{"formula": "beta-SiC", "case": "Pt incorporated on the Si sublattice, 3C polytype, charge -1, spin 3/2, about Td symmetry, nucleus: C with 4 Si at 1.89 Å, 5.66 Å from the atom with the most spin, mean of 12 alike", "xc": "DFT-HSE06", "smallest-magnitude principal component of the carbon-13 HFC tensor [MHz]": 0.27, "¹³C hyperfine tensor eigenvalue with the second-largest absolute value [MHz]": 0.30, "¹³C hyperfine principal value Azz (largest in magnitude) [MHz]": 0.64, "core spin-polarisation contribution to the ¹³C Fermi contact term [MHz]": 0.01}